Simulation summary

Within DFT (PBE), HfZrGeSi3N8 in Pm, monoclinic is found to have an average electron effective mass of 1.03 m_0.
Within DFT-LDA, ordered GeSe0.25S0.75 in Pm, monoclinic is found to have an average electron effective mass of 0.26 m_0.
Within DFT (PBE), SnGeSeTe in Pm, monoclinic (remark: doubtful: the gap is so narrow that the bands may be inverted) is found to have an average electron effective mass of 0.22 m_0.
Within DFT (PBE), Ag2P2Te3S3 in Cm, monoclinic is found to have an average electron effective mass of 1.18 m_0.
ordered W0.5Mo0.5O2 in Cm, monoclinic was studied in PBE+D3(BJ) (remark: doubtful), where its average electron effective mass equals 0.65 m_0.
Al3As2Sb in I-4m2 was studied in DFT (r2SCAN) (remark: doubtful), where its average electron effective mass equals 0.34 m_0.
Within DFT (PBEsol), Hf2SnSiO8 in P-1, triclinic is found to have an average electron effective mass of 0.48 m_0.
Within DFT-LDA, a two-dimensional crystal of 1T-SnSSe (1-layer-thick film) is found to have an average electron effective mass of 0.34 m_0.
Within DFT (PBE), K2ReI4Cl2 in I4/mmm, tetragonal (remark: doubtful) is found to have an average electron effective mass of 0.96 m_0.
Within PBE+D3(BJ), a two-dimensional crystal of CrSiTe3 in R-3, rhombohedral (2-layer slab) is found to have an average electron effective mass of 0.61 m_0.
CsRbTeSe4 in Cm, monoclinic was studied in DFT (PBE), where its average electron effective mass equals 0.43 m_0.
MgZnSn2O6 in R3, rhombohedral was studied in DFT (PBE), where its average electron effective mass equals 0.22 m_0.
Within DFT (PBEsol), ordered Hf0.5Zr0.5O2 in I-4m2, tetragonal is found to have an average electron effective mass of 0.62 m_0.
ordered W0.5Mo0.5Te2 in Pmma, orthorhombic was studied in DFT (PBEsol) (remark: doubtful), where its average electron effective mass equals 0.47 m_0.
A two-dimensional crystal of 1T-SnS2 (3-layer slab) was studied in PBE+D3(BJ), where its average electron effective mass equals 0.39 m_0.
Within DFT (r2SCAN), MgZnCd4O6 in Cm, monoclinic is found to have an average electron effective mass of 0.14 m_0.